First-principles data

crystal	space group	system	method	remark	result
gallium-doped Hf0.5Zr0.5O2, antipolar orthorhombic phase (Pbca), 6.25% of cation sites doped, 1.56% of oxygen sites vacant as compensation	-	stress-free, one quasi-random Hf15Zr15Ga2O63 cell	r2SCAN	not checked against measurements	total energy relative to the ferroelectric orthorhombic phase (Pca21) 1.2 meV per formula unit
bare Mo(110) surface	-	reaction MoCl5 → MoCl5* (between the inhibitors) at a full inhibitor layer of butanal (bound by butanal → C4H7O* + ½ H2; 5.9 per nm²), less one molecule per cell,, 1.54 nm² cell	rev-vdW-DF2//r²SCAN+rVV10	not checked against measurements; the inhibitors move aside, over an unknown barrier; the top may be a constrained point on the way into the layer	ΔETS (vs. separated reactants) -0.99 eV
a free-standing (001) film of 8 cation layers cut from monoclinic (P21/c) ZrO2	-	in-plane lattice relaxed, with areas as cut, bare	LDA on r²SCAN+rVV10 geometries	not checked against measurements	specific surface energy (mean of both faces) 1.66 J/m²; energy with respect to the bulk monoclinic (P21/c) phase 347.1 meV per cation; absolute difference in E_vac between the top and bottom surfaces 0.00 eV
InGaZnO4	P2/m	Li on Zn's site, with its cations ordered, net spin 2 μB at charge +1 and 1 μB at charge 0	DD-r²SCAN	such values missed their lab check	effective phonon frequency ħΩ for charge state +1 in the +1/0 configuration coordinate diagram 29 meV; reorganisation energy λ for q = 0, starting at the q = +1 equilibrium geometry 1.33 eV; SHR in charge state 0, from the geometry of charge state +1 36; effective phonon frequency ħΩ for charge state 0 in the +1/0 configuration coordinate diagram 33 meV; emission bandwidth at 0 K for electron capture by a center of charge +1 0.54 eV